Simulation summary

LDA predicts that Rb2CaH4 (space group I4/mmm) has a reciprocal of the direction-averaged inverse hole effective mass of 1.265 m_e.

rVV10 predicts that C14H12O8S4 (space group P-1) (at 1.5 GPa) has a reciprocal of the direction-averaged inverse hole effective mass of 1.799 m_e.

r2SCAN predicts that Pb2AlTaO6 (space group P4/mmm, No. 123) has a reciprocal of the direction-averaged inverse hole effective mass of 0.507 m_e and a median of the energy distribution of optical transitions of 6.618 eV.

optPBE-vdW gives C12H4F4At2O2 (space group P-1) a reciprocal of the direction-averaged inverse hole effective mass of 4.127 m_e.

PBEsol gives Rb2Cu2TiS4 (space group P42/mcm, No. 132) (biaxial ε∥ = +1%, (001) plane) (remark: doubtful) a reciprocal of the direction-averaged inverse hole effective mass of 2.167 m_e.

PBEsol predicts that rhombohedral BFO (space group R3c, No. 161) (shear strain of +5.4% between the [1-100] and [11-20] directions) (remark: doubtful) has a reciprocal of the direction-averaged inverse hole effective mass of 2.409 m_e.

MS-B86bl gives Zn2CdTe3 (space group Cmc21) a reciprocal of the direction-averaged inverse hole effective mass of 0.227 m_e.

r2SCAN gives ordered In0.6Al0.4P0.6As0.4 (space group R3m, No. 160) a reciprocal of the direction-averaged inverse hole effective mass of 0.229 m_e.

r2SCAN+rVV10 gives ZnMn2SnO6 (space group R3, No. 146) (ferromagnetic) a reciprocal of the direction-averaged inverse hole effective mass of 0.666 m_e and a largest single-site spin moment (m_max) of 4.077 μB.

r2SCAN predicts that LaHfNO2 (space group Imma, No. 74) (pressure: 2.5 GPa) has a reciprocal of the direction-averaged inverse hole effective mass of 0.529 m_e.

PBEsol predicts that BaCaBiBr (space group R-3m, No. 166) has a reciprocal of the direction-averaged inverse hole effective mass of 1.992 m_e, an arithmetic mean of the Voigt and Reuss shear moduli of 12.92 GPa, a Hill Young's modulus EH of 33.75 GPa, an elastic stiffness constant C11 of 45.53 GPa and an elastic stiffness constant C12 of 25.00 GPa.

mBEEF gives NaLi2AcSb2 (space group P-3m1, No. 164) a reciprocal of the direction-averaged inverse hole effective mass of 0.305 m_e.

HSE03 gives cadmium sulphide (space group I-4m2, No. 119) (in the MnS lattice) a reciprocal of the direction-averaged inverse hole effective mass of 0.406 m_e. Measurements on unstrained CdS (wurtzite, P63mc) find a hole mass of 0.8 m_e.

PBEsol gives ordered PbS0.4Se0.2Te0.4 (space group I4mm, No. 107) (biaxial ε∥ = +1%, (110) plane) a reciprocal of the direction-averaged inverse hole effective mass of 0.254 m_e, a strain-induced change in total energy of 1.688 meV/atom and a ⟨σ∥⟩ (tension positive) of 0.917 GPa.

r2SCAN predicts that lead chlorobromide (space group Cmmm, No. 65) has a reciprocal of the direction-averaged inverse hole effective mass of 1.046 m_e.

r2SCAN predicts that ordered In0.5Ga0.5Se (space group P3m1, No. 156) has a reciprocal of the direction-averaged inverse hole effective mass of 0.282 m_e.